{"compound": "Al3GaP4S12Se4", "space_group": "P1", "method": "HSE06", "remark": "doubtful: it includes the strain energy of another functional's geometry", "excess enthalpy over a mechanical mixture of P1 AlPS3Se and P1 GaPS3Se [meV/atom]": 0.073}